Calculated properties

Ir2O3 [Pm]
functional: r²SCAN
ΔH_f: -0.79 eV per atom

Ba9O27Ta8Ti [P4/mmm]
functional: r²SCAN
ΔH_f: -3.19 eV per atom

FeLaMoO6Sr [P21]
functional: r²SCAN+U
remark: the magnetic order is undecided
net spin moment: 0.30 μ_B/atom

I2O3Si2 [C2]
functional: HSE
calculated direct gap E_g^dir: 5.33 eV